Simulation summary

[PBE] tetragonal ordered PbMo0.5W0.5O4 [I-4, tetragonal] (remark: doubtful: it includes the strain energy of another functional's geometry): energy of mixing ΔE_mix (reference states: PbMoO4 and PbWO4, both in space group I41/a) = 0.149 meV atom⁻¹